Crystal & System & Functional & Remark & E(slab with both reactants co-adsorbed) − E(slab) − ΣE(isolated molecules) [eV] \\
\hline
hydroxylated α-quartz SiO$_2$(0001) (9.7 geminal silanols/nm²) & etch step (*O)SiF3 + HCl(g) + H2O(g) → *OH + H2O(g) + SiClF3(g) (HCl breaking the last Si-O back bond, with H2O as the proton's relay; once the site has reacted with 1 HF), in-plane cell area of 1.44 nm² & HSE06-D3(BJ)//r²SCAN+rVV10 with a ωB97M-V cluster correction & not checked against measurements; a proton is already shared or passed in the adsorbed state & -0.96 \\